Computed values

| compound | space group | system | method | remark | result |
|---|---|---|---|---|---|
| H interstitial in amorphous In-Hf-O (In:Hf = 5:1) | - | 155-atom cell, configuration 1 | r2SCAN meta-GGA | a learned potential made the glass; not checked against measurements; the RPA puts such levels lower in energy | transition level below conduction band (+1/-1, between each charge's most stable site, counting only the hydride at -1) -1.20 eV; transition level below conduction band (+1/-1, between each charge's most stable site) -0.82 eV |
| orthorhombic Sb2Se3 | Pnma | Y on Sb's site, on the 4c site with 6 Se neighbours at a mean 2.95 Å | DD-RSH-CAM | the carriers may be the host's own; a charge may not be stable | transition level below conduction band (0/-2) 0.05 eV |
| interstitial oxygen in amorphous In2O3 | - | site whose q = 0 relaxed structure is a peroxide, In–O distances 2.16 and 2.22 Å to one O and 2.11, 2.33 and 2.53 Å to its partner | HSE06 hybrid DFT | a learned potential made the glass; not checked against measurements, and a related check on crystals missed; the RPA puts such levels lower in energy; one site in one model | transition level below conduction band (0/-2) 0.68 eV |
| O interstitial in low-density amorphous InGaZnO4 (5.53 g/cm³) | - | site hosting a peroxide anion at net defect charge 0, cation–O distances 1.87 Å (Ga) and 1.95 Å (Zn) for one atom, 1.96 and 2.19 Å (both Zn) for the other | HISS | a learned potential made the glass; not checked against measurements, and a related check on crystals missed; one site in one model; includes a lasting rearrangement of the glass | transition level below conduction band (0/-2) 1.99 eV; transition level above valence band (0/-2) 1.57 eV |
| O interstitial in amorphous Ga-Zn-O (Ga:Zn = 1:1) | - | at a site where it rests at charge 0 as a peroxide ion, with O bonded to Zn at 1.96 Å, Zn at 2.07 Å, and O bonded to Zn at 2.03 Å, Zn at 2.16 Å, Zn at 2.19 Å, Zn at 2.42 Å | HSE06 hybrid DFT | a learned potential made the glass; not checked against measurements, and a related check on crystals missed; the RPA puts such levels lower in energy; one site in one model; may include the glass's own relaxation | transition level below conduction band (0/-2) 1.59 eV |
| 2H-MoS2 | P63/mmc | interstitial Co | DD-RSH-CAM | a lower state may be missing; less sure for a partly filled d or f shell; this method missed its lab check | transition level below conduction band (+2/+1) 0.73 eV |
| O interstitial in amorphous In-Zn-O (In:Zn = 5:1) | - | site whose relaxed q = 0 state is a peroxy group, bonds in Å: first O to Zn 1.95 and In 2.36, second O to Zn 2.12 and In 2.15 | r2SCAN meta-GGA | a learned potential made the glass; not checked against measurements, and a related check on crystals missed; the RPA puts such levels lower in energy; one site in one model; includes a lasting rearrangement of the glass | transition level below conduction band (0/-2) 0.39 eV |
| Cl on O's site in amorphous Ga-Zn oxide (Ga:Zn = 2:1) | - | at an O site originally bonded to Ga at 1.82 Å, Ga at 1.84 Å, Zn at 1.95 Å | DD-PBE0 | a learned potential made the glass; not checked against measurements; one site in one model; one of its charges may have a lower form; includes a lasting rearrangement of the glass | transition level below conduction band (+1/-1) -0.08 eV |
| substitutional Cl on the O site in amorphous In-Ga-O (In:Ga = 1:1) | - | on O site, pre-defect bond distances to Ga/In/In = 1.83/2.09/2.10 Å | HISS | a learned potential made the glass; not checked against measurements; one site in one model; one of its charges may have a lower form; the ion has left its site, so it's more like an interstitial near a neutral vacancy; includes a lasting rearrangement of the glass | transition level below conduction band (+1/-1) -0.51 eV |
| F on O's site in amorphous In-Ga oxide (In:Ga = 1:5) | - | at an O site originally bonded to Ga at 1.84 Å, Ga at 1.90 Å, Ga at 1.98 Å | HISS | a learned potential made the glass; not checked against measurements; one site in one model; one of its charges may have a lower form; in a larger cell the conduction band may take its electrons | transition level below conduction band (+1/-1) -0.72 eV |
| H interstitial in amorphous In-W-Zn-O (In:W:Zn = 3:1:2) | - | 155-atom cell, configuration 5 | HSE06 (relaxed in HSE06) | a learned potential made the glass; not checked against measurements; the RPA puts such levels lower in energy | transition level below conduction band (+1/-1, between each charge's most stable site, counting only the hydride at -1) -0.26 eV; transition level below conduction band (+1/-1, between each charge's most stable site) 0.45 eV |
| O interstitial in amorphous In-Zn-O (In:Zn = 2:1) | - | at a site where it rests at charge 0 as a peroxide ion, with O bonded to In at 2.16 Å, In at 2.36 Å, In at 2.43 Å, In at 2.57 Å, and O bonded to In at 2.20 Å, In at 2.31 Å | HSE06 (relaxed in HSE06) | a learned potential made the glass; not checked against measurements, and a related check on crystals missed; one site in one model; includes a lasting rearrangement of the glass; a lower form of another sort isn't counted | transition level below conduction band (0/-1) 0.14 eV; transition level above valence band (0/-1) 1.85 eV |